Calculated properties

Calculations on an N atom (in a molecule with no bond to the surface; bonded to 2 C and Zr; accepting an H bond from N; one of 4 alike) of intact adsorbed Zr(NEtMe)4 on β-Si3N4(0001) with 6.0 NH2 and 6.0 NH per nm² (coverage 0.67 per nm²) with r2SCAN ΔSCF on r2SCAN+rVV10 geometries (remark: not checked against measurements) yield a N 1s photoemission binding-energy shift ΔEb from the N site bonded to 2 C and Zr in an isolated TEMAZr molecule of -0.65 eV, an initial-state part of the N 1s shift (relative to N bonded to 2 C and Zr in gaseous Zr(NEtMe)4) of 0.15 eV and a final-state (screening) part of the N 1s shift (relative to N bonded to 2 C and Zr in gaseous Zr(NEtMe)4) of -0.80 eV.
Calculations on an N atom (bonded to 5 Ta at 2.06 to 2.21 Å; 2.4 Å from the defect's centre; 2.1 Å into the electrode from the electrode's outer plane) at interstitial O (3.4 Å into the electrode from the electrode's outer plane) in a stack of m-phase HfO₂(001) contacted on both sides by TaN(001) with LAK ΔSCF on r2SCAN geometries (remark: atoms' shifts narrowly missed their lab check; one small model of the interface; the stack has a lower, rebuilt form; includes a wider rearrangement of the stack) yield a N 1s binding energy shift with respect to the same atom without the defect of -0.79 eV.
Calculations on a complex of silicon substituting for boron and magnesium substituting for boron in boron nitride (BN) in F-43m (charge 0, atom: N with 2 B at 1.51 Å, 1 Si at 1.64 Å and 1 Mg at 1.85 Å, 1.6 Å from the defect) with PBEsol ΔSCF on r2SCAN geometries (remark: such values missed their lab check) yield a N 1s core-level binding energy shift from the defect-free crystal of -0.85 eV.
Calculations on an N atom (bonded to 2 C and Hf, and to W of the surface) of intact adsorbed HfCp(NMe2)3 on bare W(110) (coverage 0.88 per nm²) with r2SCAN ΔSCF on r2SCAN+rVV10 geometries (remark: not checked against measurements; partly dissociated, with a bond stretched by over 18%) yield a core-level N 1s binding-energy shift (relative to N bonded to 2 C and Hf in gaseous HfCp(NMe2)3, a mean over 3 such atoms, after adding the adsorbate-free surface's work function) of 0.51 eV, an initial-state part of the N 1s shift (relative to N bonded to 2 C and Hf in gaseous HfCp(NMe2)3, a mean over 3 such atoms, after adding the adsorbate-free surface's work function) of 2.60 eV and a final-state (screening) part of the N 1s shift (relative to N bonded to 2 C and Hf in gaseous HfCp(NMe2)3, a mean over 3 such atoms, after adding the adsorbate-free surface's work function) of -2.09 eV.
With r2SCAN ΔSCF on r2SCAN+rVV10 geometries, we obtain for an N atom (in C4H13N2Si; bonded to 2 C and Si) of the adsorbed product of the step O-H* + SiH(NMe2)3 → O-SiH(NMe2)2* + HNMe2 on hydroxylated (0001) surface of α-Al₂O₃ with OH coverages of 5.1 nm⁻² (terminal) and 5.1 nm⁻² (bridging) (surface concentration Γ = 0.73 nm⁻²) (remark: not checked against measurements; the product may have lower forms) a ΔEB(N 1s) relative to gas-phase 3DMAS (N bound to 2 C and Si) of 0.14 eV, a N 1s XPS binding energy shift due to initial-state effects, relative to N attached to 2 C and Si in 3DMAS vapor of 0.76 eV and a final-state component of the N 1s XPS shift relative to N with 2 C and Si neighbors in gaseous tris(dimethylamino)silane of -0.62 eV.
Calculations on an N atom (in C4H13N2Si; bonded to 2 C and Si, and to Ga of the surface) of reacted SiH(NMe2)3 (split into C4H13N2Si (on Ga and N) and C2H6N (on Ga)) on clean GaN(10-10) (surface concentration Γ = 1.01 nm⁻²) with PBEsol ΔSCF on r2SCAN+rVV10 geometries (remark: not checked against measurements; other products may be lower) yield a ΔEB(N 1s) relative to gas-phase 3DMAS (N bound to 2 C and Si) of 0.79 eV.
Calculations on an N atom (bonded to 5 Ti at 2.09 to 2.21 Å and 1 Hf at 2.16 Å; 3.0 Å from the defect's centre; in the electrode's outer plane) at F on N's site (in the electrode's outer plane) in a stack of TiN(001)/monoclinic HfO₂(010)/TiN(001) capacitor with r2SCAN ΔSCF (remark: atoms' shifts narrowly missed their lab check; one small model of the interface; the stack has a lower, rebuilt form) yield a N 1s binding energy shift with respect to the same atom without the defect of 0.20 eV.
Calculations on an N atom (bonded to 2 C and Hf) of intact adsorbed Hf(NMe2)4 on hydroxylated MgO(111), with 13.1 bridging OH per nm² (coverage 1.09 per nm²) with r2SCAN ΔSCF on r2SCAN+rVV10 geometries (remark: not checked against measurements) yield a N 1s binding energy shift relative to N bonded to 2 C and one Hf in gas-phase TDMAH of -2.54 eV, an initial-state N 1s CLS vs N bonded to 2 C and Hf in Hf(NMe2)4(g) of -1.76 eV and a core-hole screening contribution to the N 1s core-level shift with respect to N bound to 2 C and Hf in gas-phase TDMAH of -0.78 eV.
Calculations on an N atom (in a molecule with no bond to the surface; bonded to H, C and N; donating an H bond to O) of intact adsorbed 1,2,4-triazole on OH/H-terminated Si(100)-(2×1) (one of each per dimer, all OH on the same side of the dimer row) (surface concentration Γ = 0.85 nm⁻²) with HSE06 ΔSCF on r2SCAN+rVV10 geometries (remark: not checked against measurements; the surface is metastable, as it has a lower form) yield a core-level N 1s binding-energy shift (relative to N bonded to H, C and N in gaseous triazole) of -1.73 eV.
Calculations on an N atom (bonded to 2 C) of intact adsorbed pyridine on bare diamond(100), with symmetric dimers (2×1) (surface concentration Γ = 0.99 nm⁻²) with HSE06 ΔSCF on r2SCAN+rVV10 geometries (remark: not checked against measurements; less sure, as electrons probably drifted into a level that the hole pulls down) yield a ΔBE(N 1s) relative to N bonded to 2 C in gaseous pyridine of -0.75 eV.
Calculations on a complex of a hydrogen interstitial defect and zirconium substituting for aluminum in aluminum nitride (AlN) (charge 0, atom: N with 4 Al at 1.91 to 1.95 Å and 1 Zr at 2.92 Å, 2.9 Å from the defect) with r2SCAN ΔSCF (remark: such values missed their lab check) yield a N 1s core-level binding energy shift from the defect-free crystal of 0.35 eV, a N 1s initial-state CLS vs. defect-free bulk of 0.49 eV and a screening contribution to the N 1s binding-energy shift with respect to the pristine crystal of -0.14 eV.
Calculations on an N atom (in C8H26N4Sn; bonded to 2 C and Sn) of reacted Sn(NMe2)4 (turned into C8H26N4Sn (with H2 from the slab, on Ge)) on Si0.5Ge0.5(100), with OH on each dimer's Si and H on its Ge, on alternate sides of the row (coverage 0.82 per nm²) with PBEsol ΔSCF on r2SCAN+rVV10 geometries (remark: not checked against measurements; one random arrangement of the alloy; other products may be lower) yield a N 1s XPS peak shift in binding energy, referenced to the N site bonded to 2 C and Sn in the gas-phase TDMASn precursor of -1.00 eV.
Calculations on an N atom (in C4H11N2Zr; bonded to 2 C and Zr, and to Zr of the surface) of the adsorbed product of the step O-Zr(NMe2)3* → O-Zr(NMe2)(NMeCH2)* + HNMe2 (earlier: Zr(NMe2)4 binds at O-H and loses NMe2 as HNMe2) on hydroxylated (-111) surface of monoclinic ZrO₂ with 4.5 bridging OH groups per nm² (surface concentration Γ = 0.75 nm⁻²) with PBEsol ΔSCF on r2SCAN+rVV10 geometries (remark: not checked against measurements; the product may have lower forms) yield a N 1s CLS (reference: N coordinated to 2 C and 1 Zr in a free Zr(NMe2)4 molecule) of -0.23 eV.
Calculations on an N atom (in a molecule with no bond to the surface; bonded to 2 C and Sn; one of 3 alike) of intact adsorbed Sn(NMe2)4 on TMS-functionalized α-cristobalite SiO₂(101) with 2.4 O-TMS and 2.4 OH per nm² (surface concentration Γ = 0.61 nm⁻²) with r2SCAN ΔSCF on r2SCAN+rVV10 geometries (remark: not checked against measurements; one of several forms of this termination; at best metastable, as a reacted form is lower) yield a N 1s XPS peak shift in binding energy, referenced to the N site bonded to 2 C and Sn in the gas-phase TDMASn precursor of -0.54 eV, an initial-state contribution to ΔEB(N 1s), referenced to the N site with one Sn and 2 C neighbors in Sn[N(CH3)2]4(g) of 0.19 eV and a final-state effect in the N 1s core-level binding energy shift with respect to N coordinated to 2 C and Sn in gas-phase TDMASn of -0.73 eV.
With PBEsol ΔSCF on r2SCAN geometries, we obtain for an N atom (bonded to 6 Ti at 2.05 to 2.11 Å; 3.0 Å from the defect's centre; 1.1 Å into the electrode from the electrode's outer plane that the polarization points towards) at F on N's site (1.0 Å into the electrode from the electrode's outer plane that the polarization points towards) in a stack of TiN(111)/Hf₀.₅Zr₀.₅O₂ (orthorhombic)/TiN(111) + 5.6 O/nm² (remark: atoms' shifts narrowly missed their lab check; one small model of the interface; the oxide has a head-to-head domain wall) a N 1s binding energy shift with respect to the same atom without the defect of 0.21 eV, a N 1s ΔBE, initial-state part (with defect minus without, same atom) of 0.16 eV and a final-state contribution to the N 1s core-level shift relative to the same atom without the defect of 0.05 eV.
Calculations on an N atom (bonded to 4 Ga at 1.91 to 1.97 Å; 2.4 Å from the defect's centre; 4.3 Å into the GaN from the interface at the Ga face (0001) of GaN) at interstitial H (charge -1; 2.9 Å into the GaN from the interface at the Ga face (0001) of GaN) in a stack of Al₀.₂₅Ga₀.₇₅N/GaN(0001) with the Al₀.₂₅Ga₀.₇₅N coherently strained to the substrate with HSE06 ΔSCF (remark: atoms' shifts narrowly missed their lab check; one small model of the interface; the alloy is an ordered stand-in) yield a N 1s binding energy shift with respect to the same atom without the defect of -0.81 eV.
Calculations on an N atom (bonded to 2 C and Ti, and to Mo of the surface; one of 2 alike) of intact adsorbed Ti(NMe2)4 on Mo(110), with half a layer of O in threefold hollows (2×1) (coverage 0.89 per nm²) with r2SCAN ΔSCF on r2SCAN+rVV10 geometries (remark: not checked against measurements; at best metastable, as a reacted form is lower) yield a N 1s binding energy shift with respect to N bound to 2 C and one Ti in gas-phase TDMAT (work function of the adsorbate-free surface added) of 0.07 eV, an initial-state part of the N 1s shift (relative to N bonded to 2 C and Ti in gaseous Ti(NMe2)4, after adding the adsorbate-free surface's work function) of 2.30 eV and a final-state (screening) part of the N 1s shift (relative to N bonded to 2 C and Ti in gaseous Ti(NMe2)4, after adding the adsorbate-free surface's work function) of -2.23 eV.
Calculations on an N atom (in C2H6N; bonded to 2 C, and to 2 Ga of the surface) of reacted SiMe2(NMe2)2 (split into C4H12NSi (on Ga and O) and C2H6N (on Ga)) on bare β-Ga₂O₃ (010) surface (surface concentration Γ = 0.73 nm⁻²) with HSE06 ΔSCF on r2SCAN+rVV10 geometries (remark: not checked against measurements; the surface is metastable, as it has a lower form; other products may be lower) yield a change in N 1s binding energy from that of N bonded to one Si and 2 C in bis(dimethylamino)dimethylsilane vapour of 1.38 eV.
Calculations on N on P's site next to O on P's site in zinc-blende GaP in F-43m (charge -1, atom: N with 4 Ga at 2.01 to 2.08 Å, part of the defect) with PBEsol ΔSCF on r2SCAN geometries (remark: such values missed their lab check; one k-point can split like atoms by about 0.3 eV) yield a N 1s BE shift referenced to the nitrogen-on-phosphorus defect with charge 0 of -0.51 eV.
Calculations on an N atom (bonded to 2 C and Hf, and to Hf of the surface; N-C 1.47 to 1.48 Å, N-Hf 2.52 Å, N-surface Hf 2.18 Å) of intact adsorbed HfCp(NMe2)3 on bare monoclinic HfO2(001) (coverage 0.95 per nm²) with r2SCAN ΔSCF on r2SCAN+rVV10 geometries (remark: not checked against measurements; the surface is metastable, as it has a lower form; partly dissociated, with a bond stretched by over 18%; a bond of the surface opens) yield a core-level N 1s binding-energy shift relative to N bonded to 2 C and Hf in gaseous HfCp(NMe2)3, a mean over 3 such atoms of 0.71 eV, a N 1s ΔEi, initial-state part, relative to N bonded to 2 C and Hf in gaseous HfCp(NMe2)3, averaged over 3 such atoms of 1.76 eV and a final-state (screening) part of the N 1s shift relative to N bonded to 2 C and Hf in gaseous HfCp(NMe2)3, a mean over 3 such atoms of -1.05 eV.
Calculations on an N atom (in C6H18N3Sn; bonded to 2 C and Sn, and to In of the surface; one of 2 alike) of the adsorbed product of the step O-H* + Sn(NMe2)4 → O-Sn(NMe2)3* + HNMe2 on hydroxylated bixbyite In₂O₃(111) surface with 3.4 bridging OH groups per nm² (surface concentration Γ = 0.56 nm⁻²) with PBEsol ΔSCF on r2SCAN+rVV10 geometries (remark: not checked against measurements; the product may have lower forms) yield a N 1s XPS peak shift in binding energy, referenced to the N site bonded to 2 C and Sn in the gas-phase TDMASn precursor of -0.26 eV.
Calculations on an N atom (bonded to 2 Si at 1.73 to 1.76 Å and 1 Ga at 1.98 Å; 0.0 Å from the defect's centre; 1.3 Å into the amorphous Si3N4 from the interface at the Ga face (0001) of GaN) at an N dangling bond (backed by two Si and one Ga) (charge +1; 1.3 Å into the amorphous Si3N4 from the interface at the Ga face (0001) of GaN) in a stack of slab of GaN with Si₃N₄-covered polar faces with HSE06 ΔSCF (remark: atoms' shifts narrowly missed their lab check; one small model of the interface; includes a wider rearrangement of the stack; includes this model's interface dipole) yield a N 1s XPS peak shift towards higher binding energy from the mean peak position inside defect-free GaN of 0.40 eV.
With RPBE ΔSCF on r2SCAN+rVV10 geometries, we obtain for an N atom (bonded to 2 C and Zr) of intact adsorbed Zr(NEtMe)4 on clean c-TaN(100) with a distorted structure (surface concentration Γ = 0.65 nm⁻²) (remark: not checked against measurements; the thin slab distorts; the surface is metastable, as it has a lower form; the slab is probably too thin, so it may be 0.4 eV off; the hole is probably overscreened in this small cell; a charge-transfer final state, so the main line may lie higher) a core-level N 1s binding-energy shift (relative to N bonded to 2 C and Zr in gaseous Zr(NEtMe)4, after adding the adsorbate-free surface's work function) of -0.69 eV.
Calculations on an N atom (in C4H10N; bonded to 2 C, and to Ge of the surface) of the adsorbed product of the step SiH2(NEt2)2 → SiH2(NEt2)* + NEt2* on Ge(100)-p(2×2) (clean, buckled dimers) (surface concentration Γ = 0.78 nm⁻²) with PBEsol ΔSCF on r2SCAN+rVV10 geometries (remark: not checked against measurements; the product may have lower forms) yield a core-level N 1s binding-energy shift relative to N bonded to 2 C and Si in gaseous SiH2(NEt2)2 of -1.13 eV.
Calculations on an N atom (bonded to 3 Si at 1.72 to 1.77 Å; 3.3 Å from the defect's centre; 4.0 Å into the amorphous Si4O5N2 from the interface) at an N dangling bond (backed by two Si) with S in place of the N (charge 0; 4.0 Å into the amorphous Si4O5N2 from the interface) in a stack of Si₄O₅N₂ on (001)-oriented Si with PBEsol ΔSCF on HSE06 geometries (remark: atoms' shifts narrowly missed their lab check; one small model of the interface) yield a N 1s binding energy shift with respect to the same atom without the defect of 0.12 eV, a N 1s ΔBE, initial-state part (with defect minus without, same atom) of 0.18 eV and a final-state contribution to the N 1s core-level shift relative to the same atom without the defect of -0.06 eV.
Calculations on an N atom (in C3H10NOSn; bonded to 2 C and Sn, and to Ga of the surface) of the adsorbed product of the step O-SnMe(NMe2)2* + H2O → O-SnMe(NMe2)(OH)* + HNMe2 (earlier: SnMe(NMe2)3 binds at O-H and loses NMe2 as HNMe2) on amorphous InGaZnO₄ surface at a coverage of 6.9 OH per nm² (surface concentration Γ = 0.86 nm⁻²) with r2SCAN ΔSCF on r2SCAN+rVV10 geometries (remark: not checked against measurements; one small patch, and a learned potential made the glass; the surface is metastable, as it has a lower form; the product may have lower forms) yield a core-level N 1s binding-energy shift (relative to N bonded to 2 C and Sn in gaseous SnMe(NMe2)3) of 0.70 eV, an initial-state part of the N 1s shift (relative to N bonded to 2 C and Sn in gaseous SnMe(NMe2)3) of 1.73 eV and a final-state (screening) part of the N 1s shift (relative to N bonded to 2 C and Sn in gaseous SnMe(NMe2)3) of -1.03 eV.
With RPBE ΔSCF on r2SCAN+rVV10 geometries, we obtain for an N atom (bonded to 2 C and Zr, and to Ru of the surface; one of 2 alike) of intact adsorbed ZrCp(NMe2)3 on bare Ru(0001) (coverage 0.99 per nm²) (remark: not checked against measurements; partly dissociated, with a bond stretched by over 18%) a core-level N 1s binding-energy shift (relative to N bonded to 2 C and Zr in gaseous ZrCp(NMe2)3, a mean over 3 such atoms, after adding the adsorbate-free surface's work function) of 0.75 eV.
With RPBE ΔSCF on r2SCAN+rVV10 geometries, we obtain for an N atom (bonded to 2 C and Ta; one of 3 alike) of intact adsorbed Ta(NMe2)5 on clean RuAl(110) (surface concentration Γ = 1.00 nm⁻²) (remark: not checked against measurements; at best metastable, as a reacted form is lower) a core-level N 1s binding-energy shift (relative to N bonded to 2 C and Ta in gaseous Ta(NMe2)5, a mean over 5 such atoms, after adding the adsorbate-free surface's work function) of -0.36 eV.
Calculations on an N atom (bonded to 2 C and Zr; one of 2 alike) of intact adsorbed Zr(NEtMe)4 on bare Ir(111) (coverage 0.63 per nm²) with r2SCAN ΔSCF on r2SCAN+rVV10 geometries (remark: not checked against measurements) yield a core-level N 1s binding-energy shift (relative to N bonded to 2 C and Zr in gaseous Zr(NEtMe)4, after adding the adsorbate-free surface's work function) of 0.24 eV, an initial-state part of the N 1s shift (relative to N bonded to 2 C and Zr in gaseous Zr(NEtMe)4, after adding the adsorbate-free surface's work function) of 1.93 eV and a final-state (screening) part of the N 1s shift (relative to N bonded to 2 C and Zr in gaseous Zr(NEtMe)4, after adding the adsorbate-free surface's work function) of -1.69 eV.
Calculations on Al on Y's site next to N on O's site in cubic Y2O3 in Ia-3 (charge +3, on the Y site with 6 O at 2.25 to 2.33 Å, atom: N with 2 O at 1.48 to 1.51 Å, 1 Al at 1.91 Å and 2 Y at 2.65 to 2.88 Å, part of the defect) with r2SCAN ΔSCF (remark: such values missed their lab check) yield a N 1s BE shift referenced to the nitrogen-on-oxygen defect with charge -1 of 7.55 eV, an initial-state N 1s binding-energy shift with respect to the N_O defect with charge -1 of 6.67 eV and a final-state contribution to the N 1s core-level shift relative to N on the O site in charge state -1 of 0.88 eV.
With HSE06 ΔSCF, we obtain for an N atom (bonded to 1 Si at 1.70 Å and 3 Ga at 2.02 to 2.08 Å; bonded to the added Si; 1.5 Å into the GaN from the interface at the Ga face (0001) of GaN) at a Ga dangling bond (backed by three N) with Si in place of the Ga (charge +2; 1.4 Å into the GaN from the interface at the Ga face (0001) of GaN) in a stack of Al2SiO5 on GaN(0001) (remark: atoms' shifts narrowly missed their lab check; one small model of the interface) a N 1s XPS peak shift towards higher binding energy from the mean peak position inside defect-free GaN of 1.78 eV.
Calculations on an N atom (bonded to 3 Si at 1.67 to 1.73 Å; 4.3 Å from the defect's centre; 3.7 Å into the amorphous Si3N4 from the other interface) at interstitial H (charge -1; 4.6 Å into the amorphous Si3N4 from the interface) in a stack of Si₃N₄ on (001)-oriented Si with r2SCAN ΔSCF on HSE06 geometries (remark: atoms' shifts narrowly missed their lab check; one small model of the interface) yield a N 1s binding energy shift with respect to the same atom without the defect of -0.16 eV.